Computed values

Task: estimate the scalar-relativistic CCSD(T) result for a pair of neutral Y and Pd atoms in vacuum (lowest electronic state found, relative to the separate atoms) (remark: not checked against measurements).
Answer: E_int at R = 0.9 Å 316.9 eV, E_int at R = 1 Å 190.9 eV, E_int at R = 1.1 Å 116.8 eV, E_int at R = 1.2 Å 72.03 eV, E_int at R = 1.3 Å 44.21 eV and E_int at R = 1.4 Å 26.48 eV